Formula, Symmetry, System, Functional, Remark, Result, experiment
Sr2PdZnN, P4/mmm, -, r2SCAN meta-GGA, -, (ρλ)_c 14.56 10⁻¹⁶ Ω m², -
Zr4Fe2Pd2Bi3Sb, C2, -, HSE06 hybrid DFT, without LO-TO splitting, highest-frequency Γ mode without LO–TO splitting 244 cm^-1, -
Ba2LaNbO6, C2/m, -1% uniaxial strain along [100], HSE06 hybrid DFT, without LO-TO splitting, highest-frequency Γ mode without LO–TO splitting 780 cm^-1, -
TiSiC2, P3m1, -, GLLB-SC, doubtful, CBM effective mass 0.37 m_e, -
BaPdF6, Fm-3m, -, r2SCAN meta-GGA, -, calculated minimum direct energy gap 2.610 eV, -
WSi2C3, P3m1, -, DFT (PBEsol), -, wavenumber of the lowest-lying optical phonon at the Brillouin zone centre (negative if imaginary) 108.3 cm^-1, -
PdAg, Pmmn, on the lattice of AuAg, DFT (PBEsol), -, calculated VBM–CBM gap 0.00 eV, -
TaMo5, Cmmm, -1% biaxial strain in the (001) plane, HSE06 hybrid DFT, without LO-TO splitting, highest-frequency Γ mode without LO–TO splitting 299 cm^-1, -
CdZnSnSe4, I-4, -, DFT (PBEsol), -, compression modulus 34 GPa, -
ZnYGaSn, Pmmm, -, r2SCAN meta-GGA, -, mean atomic volume 20.8 Å³/atom, -
Rb3Bi3Te2SSe3, Cm, -, DFT (PBEsol), without LO-TO splitting, highest-frequency Γ mode without LO–TO splitting 192 cm^-1, -
Sc2GaAl3N6, P3m1, -, r2SCAN+rVV10, -, E_f -1.48 eV/atom, -
HfVPd2Si4, P4/mmm, -, HSE06 hybrid DFT, -, calculated VBM–CBM gap 0.00 eV, -
Al2Se5, I4/m, -1% biaxial strain in the (001) plane, DFT (PBEsol), -, calculated VBM–CBM gap 1.67 eV, -
CaMgAgLa, Imm2, -, AM05, -, mean atomic volume 27.0 Å³/atom, -
ZrRhPdAl, F-43m, -, HSE06 hybrid DFT, doubtful: it includes the strain energy of another functional's geometry, E_f -1.03 eV/atom, -
Ca2HgGe, Fm-3m, -, RPA@r2SCAN, -, E_f -0.57 eV/atom, -
ZrMoS4, Pm, -, HSE06+D3(BJ), -, density of states within about 0.4 eV of the Fermi energy 0.292 states/eV per atom; maximum zone-centre vibrational frequency of the computational cell 418.0 cm^-1, -
Li7TaO6, R3, -1.2% biaxial strain in the (0001) plane, HISS, -, calculated VBM–CBM gap 7.01 eV, -
InAl3SbAs3, P3m1, "+3% biaxial strain in the (10-10) plane, other dimensions held", HSE06 hybrid DFT, without LO-TO splitting, highest-frequency Γ mode without LO–TO splitting 350 cm^-1, -
V2Se3Te, P-6m2, -, HSE06+D3(BJ), without LO-TO splitting, highest-frequency Γ mode without LO–TO splitting 379 cm^-1, -
NiAs-type BaO, P6_3/mmc, -3% biaxial strain in the (11-20) plane, MGGAC, -, calculated minimum direct energy gap 3.000 eV, "unstrained BaO (NaCl type, Fm-3m): smallest direct gap 3.98 eV (single crystal, 2 K, direct gap at X point)"
wurtzite GaN, P63mc, -1% biaxial strain in the (10-10) plane, r2SCAN meta-GGA, -, calculated VBM–CBM gap 2.37 eV, "unstrained GaN (2H, P63mc): band gap 3.44 eV (direct)"
AgAlS2, P-4m2, at 1.5 GPa, r2SCAN+D3(BJ)-ATM, -, static dielectric constant κ 7.4, -
SnSi2, Imm2, -, DFT (PBEsol), -, wavenumber of the lowest-lying optical phonon at the Brillouin zone centre (negative if imaginary) 66.52 cm^-1; Tr(κL)/3 at 300 K 40.85 W/(m K); mean κ_lat of the monoisotopic crystal at T = 300 K 47.41 W/(m K), -
MoNb2TaC4, Pmmm, -, PET-MAD-S 1.6 (machine-learned potential), -, mean atomic volume 11.0 Å³/atom, -
Sc2HfIn, P4/mmm, -, DFT-LDA, -, mean atomic volume 21.1 Å³/atom, -
ilmenite NiTiO3, -, "-1.5% uniaxial strain along [0001], other dimensions held", B3LYP, not the ground state, wavenumber of the lowest-lying optical phonon at the Brillouin zone centre (negative if imaginary) 189.2 cm^-1, -
ordered In0.5Al0.5Sb, P3m1, -0.75% biaxial strain in the (0001) plane, r2SCAN meta-GGA, -, strain along the (0001) plane normal 0.351 %, -
Sc2NbSiO7, Cm, -, r2SCAN meta-GGA, -, mean atomic volume 12.7 Å³/atom, -
TlSe-type In0.5Ga0.5Te, I4/mcm, at 4 GPa, HISS+SOC, -, calculated VBM–CBM gap 0.00 eV, -
ZrVAg, P4/nmm, at 2.5 GPa, PBEsol+DMFT, -, long-time d-shell moment in the paramagnet (maximum over sites) 0.261 Bohr magnetons; max. d-shell μ_inst 1.916 Bohr magnetons; m*/m_band 1.176, -